Calculated properties

According to r²SCAN+rVV10, tetragonal K4TiMn2As4 [No. 121] has a net spin moment of 0.00 μB per atom.
At the r²SCAN+rVV10 level, orthorhombic In2BiSb (110) [No. 65] shows a WF of 4.60 eV.